Task: estimate the r²SCAN+rVV10 result for RaYAuSe3 (Cmcm).
Answer: electrons per atom (filled shells, Y 4d) 1.9, electrons per atom (filled shells, Au 5d) 9.7, band centre from the valence band top (filled shells, Au 5d) -3.84 eV, electrons per atom (filled shells, Se 4p) 4.9 and band centre from the valence band top (filled shells, Se 4p) -2.62 eV

Task: estimate the r²SCAN+U result for AgNiPdF6 (P42nm).
Answer: electrons per atom (filled shells, Ag 4d) 9.5, band centre from the Fermi level (filled shells, Ag 4d) -2.36 eV, electrons per atom (filled shells, Ni 3d) 8.1, band centre from the Fermi level (filled shells, Ni 3d) -2.94 eV, electrons per atom (filled shells, Pd 4d) 8.2 and band centre from the Fermi level (filled shells, Pd 4d) -2.20 eV

Q: What does DFT (r2SCAN) give for W2C (Pbcn)?
A: The electrons per atom (filled shells, W 5d) is 4.9, the band centre from the Fermi level (filled shells, W 5d) is -3.98 eV, the electrons per atom (filled shells, C 2p) is 3.3 and the band centre from the Fermi level (filled shells, C 2p) is -6.29 eV.

Q: What does DFT (r2SCAN) give for Ca2Ni3PtAs4 (P-4m2)?
A: The electrons per atom (filled shells, Ni 3d) is 8.9, the band centre from the Fermi level (filled shells, Ni 3d) is -2.05 eV, the electrons per atom (filled shells, Pt 5d) is 9.0, the band centre from the Fermi level (filled shells, Pt 5d) is -3.81 eV, the electrons per atom (filled shells, As 4s) is 1.7 and the band centre from the Fermi level (filled shells, As 4s) is -11.72 eV.

Task: estimate the DFT (r2SCAN) result for RbNaNiAs2 (Cmcm).
Answer: electrons per atom (filled shells, As 4p) 4.0 and band centre from the valence band top (filled shells, As 4p) -3.17 eV

Q: What does r²SCAN+U give for Sr2CoSbO6 (P21/c)?
A: The electrons per atom (filled shells, Co 3d) is 6.7, the band centre from the valence band top (filled shells, Co 3d) is -4.85 eV, the electrons per atom (filled shells, Sb 5s) is 0.6, the band centre from the valence band top (filled shells, Sb 5s) is -8.10 eV, the electrons per atom (filled shells, Sb 5p) is 1.0 and the band centre from the valence band top (filled shells, Sb 5p) is -4.62 eV.

Q: What does DFT (r2SCAN) give for Y2Ni4AlGe3 (P-4m2)?
A: The electrons per atom (filled shells, Y 4d) is 2.1, the band centre from the Fermi level (filled shells, Y 4d) is -2.67 eV, the electrons per atom (filled shells, Ni 3d) is 8.9, the band centre from the Fermi level (filled shells, Ni 3d) is -2.10 eV, the electrons per atom (filled shells, Al 3p) is 2.3 and the band centre from the Fermi level (filled shells, Al 3p) is -3.60 eV.

Q: What does DFT (r2SCAN) give for Y10PtIn3 (P63/mmc)?
A: The electrons per atom (filled shells, In 5p) is 2.6 and the band centre from the Fermi level (filled shells, In 5p) is -1.84 eV.